Q: What does AK13 give for Be2ZnHgS4 [P-42m] ((001) in-plane biaxial strain of -1%)?
A: The one-third of the trace of the high-frequency dielectric tensor is 5.337, the n∞ (orientational average) is 2.310 and the refractive index difference ne − no is 0.082.